{"compound": "protolytic cleavage of a ligand from SnCl₄ by CH₃C(O)OH yielding Sn(CH₃C(O)O)Cl₃ and HCl in the gas phase", "method": "r²SCAN-D4//ωB97X-D3(BJ)", "remark": "the same calculation in ωB97M-V missed its lab check on activation energies", "activation enthalpy at 298 K (from separated reactants, singlet path) [kJ/mol]": 30.8}
{"compound": "wurtzite aluminum nitride", "space_group": "P6₃mc", "system": "N interstitial, M_tot = 1 μ_B at q = +2, M_tot = 2 μ_B at q = +1", "method": "HSE06", "remark": "such values missed their lab check", "emission width at 0 K (electron capture at charge +2) [eV]": 0.62}
{"compound": "Ni atom dissolved interstitially in amorphous Y₂O₃", "system": "net charge +1, mean of per-cell minimum-energy sites", "method": "r2SCAN", "remark": "a learned potential made the glass", "Bader charge of Ni [e]": 0.56, "net spin moment [μB]": 1}
{"compound": "In-Ga-O in the amorphous phase (In:Ga at. ratio 1:2)", "system": "O atom (bonded to 2 In and 1 Ga; 3.24 Å from the defect) at interstitial H (charge -1; as H on metal; nearest metals In at 1.8 Å, In at 2.0 Å, Ga at 2.7 Å, Ga at 2.9 Å and Ga at 3.0 Å)", "method": "r2SCAN", "remark": "such values missed their lab check; a learned potential made the glass; usually not the lowest form at this charge; the sign means little, as η is near 1", "quadrupole coupling C_Q of ¹⁷O [MHz]": -4.25, "field-gradient asymmetry η": 1}
{"compound": "gaseous RhCl3(CO)2", "method": "PBE0-D3(BJ)//ωB97X-D3(BJ)", "energy of the triplet relative to the singlet [kJ/mol]": 41.4}
{"compound": "transition state for the insertion reaction W(CH₃)₆ + SiCl₂ → W(SiCl₂CH₃)(CH₃)₅ in the gas phase", "system": "S = 0 pathway", "method": "ωB97X-V", "magnitude of the imaginary frequency [cm-1]": 82, "total Hirshfeld charge on the first reactant's atoms [e]": -0.01}
{"compound": "Al diffusion along the Σ9 (221)[1-10] symmetric tilt grain boundary in fcc Cu", "method": "r2SCAN", "remark": "this method missed its lab check", "segregation energy from its most stable site in bulk Cu (negative if bound) [eV]": -0.02}
{"compound": "In-Zn-O in the amorphous phase (In:Zn at. ratio 2:1)", "system": "O atom (bonded to 3 In; 2.58 Å from the defect) at an O vacancy with one H 3.1 Å away (charge -1; as H on metal; the missing O was bonded to 3 In; the metals nearest to the vacant site are In at 1.5 Å, In at 2.1 Å, In at 2.4 Å, Zn at 2.4 Å and In at 3.6 Å)", "method": "r2SCAN", "remark": "such values missed their lab check; a learned potential made the glass; it may ionize in a larger cell; metals trap two of the electrons, and in HSE06 such forms are almost never as stable as charge +1; includes a lasting rearrangement of the glass", "quadrupole coupling C_Q of ¹⁷O [MHz]": 4.63, "field-gradient asymmetry η": 0.20}